Task: estimate the N12 result for a neutral ruthenium monovacancy (V_Ru) (14-fold site) in Ru₂CoNi₂Al₃ in R3m (supercell of 32 atoms).
Answer: density of states within about 0.4 eV of the Fermi energy 0.814 states/eV per atom, electron spin polarization in an energy window around EF -36.61 %, total spin moment ms of the cell 8.238 μB and largest local spin magnetic moment μ_spin 1.488 μB